First-principles data

At the DFT-LDA level, LaPd [P21/m] shows an electronic DOS in a window of about ±0.4 eV centered on the Fermi energy of 0.753 states/eV per atom.

According to MVS, W₄V₅ [#139] has an electronic DOS in a window of about ±0.4 eV centered on the Fermi energy of 0.983 states/eV per atom.

According to r2SCAN meta-GGA, Ni₃PdCo₂Fe₆ [#10] has an electronic DOS in a window of about ±0.4 eV centered on the Fermi energy of 0.750 states/eV per atom, a degree of spin polarisation around E_F of -64.41 % and a highest spin magnetic moment among all atomic sites of 2.904 μ_B.

At the r2SCAN meta-GGA level, LiFeO3 [Pnna] (remark: not the ground state) shows an electronic DOS in a window of about ±0.4 eV centered on the Fermi energy of 0.080 states/eV per atom, a degree of spin polarisation around E_F of -87.86 % and a highest spin magnetic moment among all atomic sites of 2.304 μ_B.

At the DFT (PBEsol) level, Pb₄Ca₂Eu [#71] shows an electronic DOS in a window of about ±0.4 eV centered on the Fermi energy of 1.208 states/eV per atom, a degree of spin polarisation around E_F of 58.47 % and a highest spin magnetic moment among all atomic sites of 6.934 μ_B.

According to r2SCAN meta-GGA, V_In⁰ in In₂ZnMg₆ [#189] (27-atom supercell) has an electronic DOS in a window of about ±0.4 eV centered on the Fermi energy of 0.353 states/eV per atom.

At the HSE06 hybrid DFT level, Ni₁₂Mn₃Ta [#123] shows an electronic DOS in a window of about ±0.4 eV centered on the Fermi energy of 0.252 states/eV per atom, a degree of spin polarisation around E_F of -11.34 % and a highest spin magnetic moment among all atomic sites of 4.044 μ_B.

According to HSE06 hybrid DFT, a neutral Ta vacancy in Hf2TiTaN [P4/mmm] (40-atom cell) has an electronic DOS in a window of about ±0.4 eV centered on the Fermi energy of 0.493 states/eV per atom.

According to v2-sregTM, ordered In₁.₅Ga₀.₅NAs [#38] has an electronic DOS in a window of about ±0.4 eV centered on the Fermi energy of 0.144 states/eV per atom.

At the HISS level, V_Te⁰ (site 3 of 3) in AuPd₃Te₈ [#12] (36-atom supercell) shows an electronic DOS in a window of about ±0.4 eV centered on the Fermi energy of 0.378 states/eV per atom.

At the DFT (PBEsol) level, Pt_Y⁰ (site 2 of 2) in Pt₁₂TaY₃ [#123] (32-atom supercell) shows an electronic DOS in a window of about ±0.4 eV centered on the Fermi energy of 0.629 states/eV per atom.

At the HSE06 hybrid DFT level, V_Ru⁰ (next to 12 Ru) in CoRu₃ [#187] (36-atom supercell) (remark: doubtful: the cells may be in different spin or electronic states, so their differences needn't come from the stated change) shows an electronic DOS in a window of about ±0.4 eV centered on the Fermi energy of 0.596 states/eV per atom, a degree of spin polarisation around E_F of -5.83 %, a net magnetic moment of the simulation cell (spin only) of 20.4 μ_B and a highest spin magnetic moment among all atomic sites of 2.416 μ_B.

At the v2-sregTM level, Hf_Sc in Ga₅RuSc [#123] (1 out of 4) shows an electronic DOS in a window of about ±0.4 eV centered on the Fermi energy of 0.361 states/eV per atom.

At the r2SCAN meta-GGA level, GaScCa [#129] (remark: doubtful: the average over energy may be far from the value at the Fermi level itself, and can even change the other way) shows an electronic DOS in a window of about ±0.4 eV centered on the Fermi energy of 0.542 states/eV per atom.

At the PBEsol+SOC level, AlB2-type VB₂ shows an electronic DOS in a window of about ±0.4 eV centered on the Fermi energy of 0.388 states/eV per atom.

According to HSE06 hybrid DFT, V_In⁰ (next to 6 Pt) in In₂NiPt₃La₂ [#156] (32-atom supercell) has an electronic DOS in a window of about ±0.4 eV centered on the Fermi energy of 0.415 states/eV per atom.

At the DFT (PBEsol) level, a neutral Ag vacancy (14-fold site) in Mg4Ag3Ge [R-3m] (32-atom cell) shows an electronic DOS in a window of about ±0.4 eV centered on the Fermi energy of 0.285 states/eV per atom.

According to HSE06 hybrid DFT, Au₄CoFe [#6] has an electronic DOS in a window of about ±0.4 eV centered on the Fermi energy of 0.306 states/eV per atom, a degree of spin polarisation around E_F of -27.59 % and a highest spin magnetic moment among all atomic sites of 3.469 μ_B.

According to DFT-LDA, NiMg₂S₂O₂ [#65] has an electronic DOS in a window of about ±0.4 eV centered on the Fermi energy of 0.295 states/eV per atom, a degree of spin polarisation around E_F of 26.16 % and a highest spin magnetic moment among all atomic sites of 0.293 μ_B.

According to HSE06 hybrid DFT, Sc₄O [#221] has an electronic DOS in a window of about ±0.4 eV centered on the Fermi energy of 1.166 states/eV per atom.

According to HSEsol, Sc_Nb (site 1 of 5) in Nb₁₀Ti [#12] (1 out of 30) has an electronic DOS in a window of about ±0.4 eV centered on the Fermi energy of 1.160 states/eV per atom.

According to DFT (PBEsol), LaYbO3 [Pnma] has an electronic DOS in a window of about ±0.4 eV centered on the Fermi energy of 2.529 states/eV per atom.

At the BEEF-vdW level, Mg_Zn in Zn₂La₃Sr [#123] (1 out of 8) shows an electronic DOS in a window of about ±0.4 eV centered on the Fermi energy of 1.261 states/eV per atom.

According to HSE06 hybrid DFT, V_K⁰ in TaZrK₂O₆ [#225] (30-atom supercell) has an electronic DOS in a window of about ±0.4 eV centered on the Fermi energy of 0.450 states/eV per atom.

According to r2SCAN meta-GGA, Ga₂Y₃Ge₂ [#12] has an electronic DOS in a window of about ±0.4 eV centered on the Fermi energy of 0.506 states/eV per atom, a modulus of rigidity (Hill average) of 50.07 GPa, a Young's modulus (Voigt–Reuss–Hill average) of 124.4 GPa, an isotropic Poisson ratio (VRH) of 0.242, a longitudinal sound velocity v_l (polycrystalline) of 4.989 km/s and a speed of sound (shear waves, polycrystal) of 2.910 km/s.

At the OFR2 level, SnCuCa [#62] shows an electronic DOS in a window of about ±0.4 eV centered on the Fermi energy of 0.421 states/eV per atom.

According to r2SCAN meta-GGA, a neutral W-on-Rh antisite in Mg3WRh4 [I4/mmm] (32-atom cell) has an electronic DOS in a window of about ±0.4 eV centered on the Fermi energy of 0.385 states/eV per atom.

According to HISS, Zr substituting for La (9-fold site) in La8As5P [I-4] (1 in 16) has an electronic DOS in a window of about ±0.4 eV centered on the Fermi energy of 0.666 states/eV per atom.

According to HSE06 hybrid DFT, Al₆Cu₂AgNi [#156] has an electronic DOS in a window of about ±0.4 eV centered on the Fermi energy of 0.219 states/eV per atom.

According to r2SCAN+SOC, SrCaN4 [C2] has an electronic DOS in a window of about ±0.4 eV centered on the Fermi energy of 0.452 states/eV per atom.

At the BEEF-vdW level, Sn_As (9-fold site) in MoHfAs [#157] (1 out of 9) shows an electronic DOS in a window of about ±0.4 eV centered on the Fermi energy of 0.550 states/eV per atom.

According to HSE06 hybrid DFT, V_Ce⁰ in double perovskite IrCeSr₂O₆ (40-atom supercell) has an electronic DOS in a window of about ±0.4 eV centered on the Fermi energy of 0.004 states/eV per atom and a net magnetic moment of the simulation cell (spin only) of 8 μ_B.